First-principles data

Task: estimate the DFT (LDA) result for a V_Pt (q = 0) center (8-fold site) in SrPt5 (space group P6/mmm) (36-atom supercell, Sr-rich conditions) (remark: doubtful: it includes the strain energy of another functional's geometry).
Answer: formation enthalpy 2.0 eV

Q: What does PET-OMAD-S (machine-learned potential) give for a V_Ni (q = 0) center (site 3 of 3) in MoNi7 (space group P-6m2) (24-atom supercell, Mo-rich conditions)?
A: The formation enthalpy is 1.8 eV.

Q: What does DFT (r2SCAN) give for a V_Rh (q = 0) center (site 3 of 3) in La2MnRh4Ge3 (space group P-4m2) (30-site supercell, all Δμ = 0 relative to the elemental phases) (remark: not the ground state)?
A: The formation enthalpy is 1.5 eV.

Q: What does PET-MAD-S 1.6+D3(BJ) (machine-learned potential) give for a V_Se (q = 0) center (site 1 of 4) in KLaGeSe4 (space group P21) (28-site supercell, all Δμ = 0 relative to the elemental phases)?
A: The formation enthalpy is 1.9 eV.

Task: estimate the DFT (r2SCAN) result for a V_In (q = 0) center in InGa2As2Sb (space group Cm) (36-site supercell, all Δμ = 0 relative to the elemental phases).
Answer: formation enthalpy 3.4 eV

Task: estimate the OFR2 result for a neutral Ba interstitial in BaPbHf2O6 (space group Amm2) (30-atom cell, from the pure elements) (remark: doubtful: it includes the strain energy of another functional's geometry).
Answer: formation enthalpy 1.5 eV

Task: estimate the DFT (r2SCAN) result for a Sn_Sb (q = 0) center in Au2Cu2SnSb (space group I4mm) (30-site supercell, all Δμ = 0 relative to the elemental phases).
Answer: formation enthalpy -0.2 eV

Q: What does DFT (LDA) give for a V_S (q = 0) center in MgZnS2 (space group I-42d) (32-site supercell, all Δμ = 0 relative to the elemental phases) (remark: doubtful: it includes the strain energy of another functional's geometry)?
A: The formation enthalpy is 4.3 eV.

Task: estimate the DFT-PBEsol result for a Ti_Pt (q = 0) center in TiPt2Ga (space group Pmmn) (32-site supercell, all Δμ = 0 relative to the elemental phases).
Answer: formation enthalpy 0.8 eV

Task: estimate the PET-OMat-S (machine-learned potential) result for a V_Al (q = 0) center (11-fold site) in RhAl6Ge2 (space group P31m) (54-site supercell, all Δμ = 0 relative to the elemental phases).
Answer: formation enthalpy 0.4 eV

Q: What does DFT-PBEsol give for a V_N (q = 0) center (site 2 of 2) in Ga3N2P (space group R3) (24-site supercell, all Δμ = 0 relative to the elemental phases)?
A: The formation enthalpy is 1.9 eV.

Q: What does SevenNet-0+D3(BJ) (machine-learned potential) give for a V_O (q = 0) center (3-fold site) in bismuth orthotantalate (space group Pnc2) (24-site supercell, all Δμ = 0 relative to the elemental phases)?
A: The formation enthalpy is 4.9 eV.